crystal & space group & system & theory & remark & result \\
\hline
adsorbate-free cubic-phase TaN(100) with structural distortion & - & C atom (bonded to H, C and N, and to Ta of the surface; one of 2 alike) of intact adsorbed pyrrole, at a coverage of 0.65/nm² & r2SCAN on r2SCAN+rVV10 geometries & the thin slab distorts; the surface is metastable, as it has a lower form & Bader atomic charge q(C) in the electronic ground state -0.04 e; final-state Bader charge of C, including the core-hole charge -0.83 e; screening electrons gained by the adsorbate with the core hole (Bader count, which overstates charge transfer) 0.60; difference between the highest and lowest initial-state C 1s shifts of like atoms 0.06 eV \\
gaseous La(OH)(OEt)2 & - & name: diethoxo(hydroxo)lanthanum & G0W0@ωB97X-D3(BJ)//ωB97X-D3(BJ) & not checked against measurements & ionization energy of occupied level 7, counted from the highest, degenerate levels grouped 14.6 eV; ionization energy of occupied level 8, counted from the highest, degenerate levels grouped 14.7 eV; ionization energy of occupied level 9, counted from the highest, degenerate levels grouped 15.0 eV; ionization energy of occupied level 10, counted from the highest, degenerate levels grouped 15.5 eV; ionization energy of occupied level 11, counted from the highest, degenerate levels grouped 19.4 eV; ionization energy of occupied level 12, counted from the highest, degenerate levels grouped 23.0 eV \\
Si- and Ce-codoped o-ZrO$_{2}$ (Pca2₁), Si at 3.12% and Ce at 3.12% of the cation sublattice & - & stress-free, one SQS (Zr$_{30}$SiCeO$_{64}$), homogeneous switching, polar layers become spacers and spacers become polar & DFT (LDA) & not checked against measurements & polarization reversal barrier 17.8 meV per formula unit; energy difference between the reversed and initial states at fixed dopant positions 2.3 meV per formula unit; spontaneous polarization P$_{s}$ (half the switched charge along c) 49.8 μC/cm2 \\
cubic Mo$_{3}$Si & #223 & argon trapped by the silicon vacancy, Ar coordinated by 12 Mo & PBEsol on rescaled r2SCAN geometries & not checked against measurements; the small cell strains the interstitial, raising its energy & binding energy E$_{b}$ between the vacancy and the Ar interstitial (zero-point vibrations omitted, positive if binding is favourable) 6.66 eV; E$_{b}$(Ar–vacancy) for interstitial Ar (positive = bound, incl. r²SCAN ZPE) 6.70 eV \\
Ru(0001)-(2×2) with 0.25 ML of O in hcp sites & - & Si atom (bonded to O and 3 C) of intact adsorbed SiMe3(OH), at a coverage of 0.99/nm² & r2SCAN ΔSCF on r2SCAN+rVV10 geometries & not checked against measurements; the hole is probably overscreened in this small cell & core-level Si 2p3/2 binding-energy shift (relative to Si bonded to O and 3 C in gaseous SiMe3(OH), after adding the adsorbate-free surface's work function) -0.15 eV; final-state (screening) part of the Si 2p3/2 shift (relative to Si bonded to O and 3 C in gaseous SiMe3(OH), after adding the adsorbate-free surface's work function) -1.57 eV \\
an extra Be atom in amorphous Zr41Si11N48 & - & relaxed from the largest voids, mean over sites & RPBE on r2SCAN geometries & the same calculation in r2SCAN missed its lab check; a learned potential made the glass; the glass settled further at some sites; single hops understate the barrier to diffusion & minimum single-hop barrier 1.07 eV; solution energy at the easiest hop's saddle against bulk Be 0.92 eV \\
antiparallel bilayer of GaSe-type InS with its upper layer shifted 5/12 of the cell's long diagonal from AbbA AccA stacking & - & sites lettered from the bottom, anions in capitals, AbbA BaaB is at 1/3 & r2SCAN+rVV10 & not checked against measurements & relative stacking energy (reference: AbbA BaaB) 10.82 meV per unit cell; vertical distance between the nearest atomic planes of adjacent layers 3.103 Å \\
wurtzite GaN & P63mc & Fe on Ga's site next to Si on Ga's site, charge +1, spin 5/2, about C1 symmetry, nucleus: Ga with 4 N at 1.94 to 1.96 Å, 3.19 Å from the atom with the most spin & PBEsol on HSE06 geometries & the isotropic part lacks core polarization & ⁶⁹Ga isotropic hyperfine coupling 10.1 MHz; dipolar hyperfine coupling T(⁶⁹Ga) (A∥ = A$_{iso}$ + 2T) 1.34 MHz \\